Computed values

We ran r2SCAN+rVV10 with HSE06 band edges on a N_Se center in Ba2GeTe2Se2 [#11] (remark: further charges may be stable) and found that its (0/-1) thermodynamic transition level above the valence band edge is 0.42 eV and its (0/-1) thermodynamic transition level below the conduction band edge is 1.13 eV.
When a V_Ag center in AgCuAl2Se4 [#121] is calculated with HSE06, the (0/-1) thermodynamic transition level above the valence band edge is 0.14 eV and the (0/-1) thermodynamic transition level below the conduction band edge is 1.60 eV.